Calculated properties

BiSbAlS4Cl [Cm]; r²SCAN+D3(BJ); calculated VBM–CBM gap 1.91 eV
HfGaAl2 [Fmmm]; DFT (PBEsol); calculated VBM–CBM gap 0.00 eV